[r2SCAN] orthorhombic KSbF4 in Pmmn: conduction-band effective mass along c = 1.5 mₑ, electron effective mass along the a axis = 17 mₑ, b-axis electron effective mass = 33 mₑ
[r2SCAN+U] ludwigite-type Ni2AlO5B: conduction-band effective mass along c = 3.2 mₑ
[r2SCAN] hexagonal gadolinium scandate in P6_3/mmc: in-plane (ab) electron effective mass = 0.64 mₑ
[r2SCAN] monoclinic LuAM: electron mass in a direction 4° away from the perpendicular to the b–c plane = 0.41 mₑ, electron effective mass perpendicular to that direction = 0.44 mₑ
[r2SCAN] rhombohedral Np3PtRb2O12 in R-3m: in-plane (ab) electron effective mass = 3.1 mₑ, conduction-band effective mass along c = 1.3 mₑ
[r2SCAN+U+rVV10] rhombohedral CrGaIn2Br6 in R-3: in-plane (ab) electron effective mass = 1.2 mₑ, conduction-band effective mass along c = 18 mₑ
[r2SCAN] SrCO3 in P21/m: b-axis electron effective mass = 0.92 mₑ, electron effective mass along a direction 6° from the reciprocal axis c* = 0.96 mₑ, effective mass of electrons at an angle of 6° to the crystallographic a axis = 7.2 mₑ
[r2SCAN] SrPtPuO6 in P-31c: in-plane (ab) electron effective mass = 20 mₑ